Compound & Space group & Functional & Result \\
\hline
monoclinic Sr$_{3}$Ga$_{3}$Si & C2/m, no. 12 & r2SCAN & unscreened Drude plasma frequency ħω_p 2.59 eV; minimum unscreened plasma energy over polarizations 1.21 eV; ħω of the lowest plasmon 11.67 eV; α$_{s}$ (opaque sample) 49 %; daylight transmittance of a 10 nm film 28 %; hyperbolic spectral bandwidth Δ(ħω) 0.00 eV \\
monoclinic Y$_{2}$NiPd & P2$_{1}$/m, no. 11 & r2SCAN & unscreened Drude plasma frequency ħω_p 4.30 eV; minimum unscreened plasma energy over polarizations 3.27 eV; ħω of the lowest plasmon 11.66 eV; plasmonic figure of merit −ε′/ε″ at 633 nm 0.25; α$_{s}$ (opaque sample) 41 %; daylight transmittance of a 10 nm film 28 % \\
tetragonal Mg$_{5}$Pd$_{2}$ZnIn$_{2}$ & P4/mbm, no. 127 & r2SCAN & unscreened Drude plasma frequency ħω_p 5.67 eV; minimum unscreened plasma energy over polarizations 4.20 eV; ħω of the lowest plasmon 11.79 eV; plasmonic figure of merit −ε′/ε″ at 633 nm 1.6; α$_{s}$ (opaque sample) 18 %; daylight transmittance of a 10 nm film 25 % \\
Cu2AsO4 & I41/amd & r2SCAN+U & unscreened Drude plasma frequency ħω_p 1.99 eV; minimum unscreened plasma energy over polarizations 0.39 eV; ħω of the lowest plasmon 1.23 eV; width of the transparent window on the high-energy side of the plasmon 1.08 eV; α$_{s}$ (opaque sample) 78 %; daylight transmittance of a 10 nm film 89 % \\
LaYIrGe2 & C2/m & r2SCAN & unscreened Drude plasma frequency ħω_p 2.74 eV; minimum unscreened plasma energy over polarizations 2.11 eV; ħω of the lowest plasmon 14.28 eV; α$_{s}$ (opaque sample) 52 %; daylight transmittance of a 10 nm film 33 %; hyperbolic spectral bandwidth Δ(ħω) 0.00 eV \\
LaAgBi2 & P4/nmm & r2SCAN+rVV10 & unscreened Drude plasma frequency ħω_p 4.49 eV; minimum unscreened plasma energy over polarizations 1.69 eV; ħω of the lowest plasmon 12.10 eV; α$_{s}$ (opaque sample) 45 %; daylight transmittance of a 10 nm film 21 %; hyperbolic spectral bandwidth Δ(ħω) 0.57 eV \\
orthorhombic ScPd$_{5}$Au$_{6}$ & Immm, no. 71 & r2SCAN & unscreened Drude plasma frequency ħω_p 5.01 eV; minimum unscreened plasma energy over polarizations 4.88 eV; plasmonic figure of merit −ε′/ε″ at 633 nm 0.23; α$_{s}$ (opaque sample) 37 %; daylight transmittance of a 10 nm film 25 %; hyperbolic spectral bandwidth Δ(ħω) 0.00 eV \\
orthorhombic ScPd & Pnma, no. 62 & r2SCAN & unscreened Drude plasma frequency ħω_p 3.54 eV; minimum unscreened plasma energy over polarizations 2.89 eV; ħω of the lowest plasmon 11.03 eV; plasmonic figure of merit −ε′/ε″ at 633 nm 0.28; α$_{s}$ (opaque sample) 43 %; daylight transmittance of a 10 nm film 36 % \\
rhombohedral Rh$_{3}$Te$_{8}$ & R$\bar{3}$, no. 148 & r2SCAN+rVV10 & unscreened Drude plasma frequency ħω_p 2.42 eV; minimum unscreened plasma energy over polarizations 1.58 eV; ħω of the lowest plasmon 19.14 eV; α$_{s}$ (opaque sample) 50 %; daylight transmittance of a 10 nm film 20 %; hyperbolic spectral bandwidth Δ(ħω) 0.07 eV \\
tetragonal Zr$_{2}$AuZn$_{2}$ & P4/mbm, no. 127 & r2SCAN & unscreened Drude plasma frequency ħω_p 2.78 eV; minimum unscreened plasma energy over polarizations 2.18 eV; ħω of the lowest plasmon 14.96 eV; α$_{s}$ (opaque sample) 46 %; daylight transmittance of a 10 nm film 24 %; hyperbolic spectral bandwidth Δ(ħω) 0.00 eV \\
monoclinic VNi$_{2}$Pt$_{2}$ & C2/m, no. 12 & r2SCAN & unscreened Drude plasma frequency ħω_p 3.71 eV; minimum unscreened plasma energy over polarizations 3.30 eV; ħω of the lowest plasmon 23.68 eV; plasmonic figure of merit −ε′/ε″ at 633 nm 0.23; α$_{s}$ (opaque sample) 32 %; daylight transmittance of a 10 nm film 10 % \\
orthorhombic ordered W$_{0.1875}$Mo$_{0.8125}$ & Amm2, no. 38 & r2SCAN & unscreened Drude plasma frequency ħω_p 7.41 eV; ħω of the lowest plasmon 11.03 eV; α$_{s}$ (opaque sample) 34 %; daylight transmittance of a 10 nm film 14 %; hyperbolic spectral bandwidth Δ(ħω) 0.00 eV; interband ε$_{2}$ averaged over 800–2500 nm 20 \\
rhombohedral Y$_{4}$CuAg$_{2}$Al & R$\bar{3}$m, no. 166 & r2SCAN & unscreened Drude plasma frequency ħω_p 3.62 eV; ħω of the lowest plasmon 11.88 eV; plasmonic figure of merit −ε′/ε″ at 633 nm 0.09; α$_{s}$ (opaque sample) 45 %; daylight transmittance of a 10 nm film 38 %; hyperbolic spectral bandwidth Δ(ħω) 0.00 eV \\
orthorhombic ScGa$_{3}$Al$_{2}$ & Cmmm, no. 65 & r2SCAN & unscreened Drude plasma frequency ħω_p 5.62 eV; minimum unscreened plasma energy over polarizations 5.22 eV; ħω of the lowest plasmon 14.77 eV; plasmonic figure of merit −ε′/ε″ at 633 nm 0.38; α$_{s}$ (opaque sample) 27 %; daylight transmittance of a 10 nm film 10 % \\
orthorhombic BaAuGa$_{2}$ & Cmcm, no. 63 & r2SCAN & unscreened Drude plasma frequency ħω_p 4.28 eV; minimum unscreened plasma energy over polarizations 3.38 eV; ħω of the lowest plasmon 11.13 eV; plasmonic figure of merit −ε′/ε″ at 633 nm 0.12; α$_{s}$ (opaque sample) 44 %; daylight transmittance of a 10 nm film 30 % \\
orthorhombic CaCu$_{2}$GaSi & Imm2, no. 44 & r2SCAN & unscreened Drude plasma frequency ħω_p 5.62 eV; minimum unscreened plasma energy over polarizations 4.89 eV; ħω of the lowest plasmon 14.19 eV; α$_{s}$ (opaque sample) 42 %; daylight transmittance of a 10 nm film 26 %; hyperbolic spectral bandwidth Δ(ħω) 0.00 eV \\
orthorhombic LaCo$_{2}$Si & Cmcm, no. 63 & r2SCAN & unscreened Drude plasma frequency ħω_p 3.02 eV; minimum unscreened plasma energy over polarizations 2.25 eV; ħω of the lowest plasmon 14.05 eV; plasmonic figure of merit −ε′/ε″ at 633 nm 0.07; α$_{s}$ (opaque sample) 45 %; daylight transmittance of a 10 nm film 24 % \\
tetragonal Sr$_{2}$MgAg$_{3}$In$_{4}$ & P$\bar{4}$m2, no. 115 & r2SCAN & unscreened Drude plasma frequency ħω_p 5.55 eV; minimum unscreened plasma energy over polarizations 4.73 eV; ħω of the lowest plasmon 10.25 eV; plasmonic figure of merit −ε′/ε″ at 633 nm 1.6; α$_{s}$ (opaque sample) 29 %; daylight transmittance of a 10 nm film 49 % \\
monoclinic La$_{5}$Ir$_{2}$Zn$_{5}$ & C2/m, no. 12 & r2SCAN & unscreened Drude plasma frequency ħω_p 2.70 eV; minimum unscreened plasma energy over polarizations 2.47 eV; ħω of the lowest plasmon 12.03 eV; plasmonic figure of merit −ε′/ε″ at 633 nm 0.38; α$_{s}$ (opaque sample) 39 %; daylight transmittance of a 10 nm film 36 % \\
tetragonal WRh$_{9}$Ga$_{2}$ & P4/mmm, no. 123 & r2SCAN & unscreened Drude plasma frequency ħω_p 4.45 eV; minimum unscreened plasma energy over polarizations 3.47 eV; ħω of the lowest plasmon 21.85 eV; plasmonic figure of merit −ε′/ε″ at 633 nm 0.04; α$_{s}$ (opaque sample) 32 %; daylight transmittance of a 10 nm film 11 % \\
orthorhombic CaPdAg & Imma, no. 74 & r2SCAN & unscreened Drude plasma frequency ħω_p 4.76 eV; minimum unscreened plasma energy over polarizations 4.49 eV; ħω of the lowest plasmon 8.80 eV; plasmonic figure of merit −ε′/ε″ at 633 nm 0.64; α$_{s}$ (opaque sample) 35 %; daylight transmittance of a 10 nm film 37 % \\
tetragonal Pd$_{3}$Au$_{12}$In & P4/mmm, no. 123 & r2SCAN & unscreened Drude plasma frequency ħω_p 6.35 eV; minimum unscreened plasma energy over polarizations 6.02 eV; plasmonic figure of merit −ε′/ε″ at 633 nm 0.94; α$_{s}$ (opaque sample) 28 %; daylight transmittance of a 10 nm film 36 %; hyperbolic spectral bandwidth Δ(ħω) 0.00 eV \\
hexagonal CaAlGe & P$\bar{6}$m2, no. 187 & r2SCAN & unscreened Drude plasma frequency ħω_p 2.44 eV; minimum unscreened plasma energy over polarizations 1.73 eV; ħω of the lowest plasmon 13.58 eV; α$_{s}$ (opaque sample) 54 %; daylight transmittance of a 10 nm film 29 %; hyperbolic spectral bandwidth Δ(ħω) 0.00 eV \\
tetragonal La$_{5}$ZnGa$_{4}$ & P4/mmm, no. 123 & r2SCAN & unscreened Drude plasma frequency ħω_p 3.29 eV; minimum unscreened plasma energy over polarizations 2.98 eV; ħω of the lowest plasmon 12.42 eV; plasmonic figure of merit −ε′/ε″ at 633 nm 0.11; α$_{s}$ (opaque sample) 38 %; daylight transmittance of a 10 nm film 18 % \\